Simulation summary

r²SCAN run on Ba4MgGe2N6 (space group Fddd) finished: electron effective mass for density of states calculations = 0.58 m_0, effective density of states in the conduction band at 300 K = 1.1e+19 per cm³, energy distance from the lowest conduction band to the next = 0.38 eV, valence-band hole effective mass = 2.9 m_0, hole density-of-states effective mass = 6.0 m_0, effective density of states at the valence band edge at 300 K = 3.7e+20 per cm³